First-principles data

Compound  System  Functional  Remark  log10 of the site-normalized net reaction rate in s⁻¹ at 150 °C, with competing channels neglected  log10 of the site-normalized net reaction rate in s⁻¹ at 250 °C, with competing channels neglected  log10 of the site-normalized net reaction rate in s⁻¹ at 350 °C, with competing channels neglected  log10 of the site-normalized net reaction rate in s⁻¹ at 450 °C, with competing channels neglected
dried non-crystalline SiO2 featuring exposed, strained Si sites and free OH groups at an areal density of 1.4 nm⁻²  reaction PH2(tBu) → PH2* + tBu* (opening one of the surface's Si-O bonds; PH2(tBu) = (tert-butyl)phosphine), 1.45 nm² supercell, gas pressure 10 Pa  transition-state theory on r2SCAN+rVV10  this method missed its lab check on sticking probabilities; one patch of a glass that a learned potential made; the product can fall back, so it assumes a further step that takes 1 s; the slab has a lower form; with estimated vibrations  -9.5  -7.4  -7.9  -8.6